| formula | case | method | remark | O 1s binding energy relative to the average for oxygen in the defect-free film [eV] |
|---|---|---|---|---|
| non-crystalline InGaZnO4 formed by cooling at 270 kelvin per picosecond | O atom (neighbours Zn at 1.84 Å (which has 3 O), In at 2.09 Å (6 O), In at 2.11 Å (6 O); 3.0 Å from the defect) at an O vacancy (charge 0; the missing O was bonded to 1 In, 1 Ga and 2 Zn; nearest metals Ga at 1.7 Å, In at 1.8 Å, Zn at 2.5 Å, Zn at 2.6 Å and Ga at 3.4 Å) | r2SCAN ΔSCF | not checked against measurements; a learned potential made the glass | -0.67 |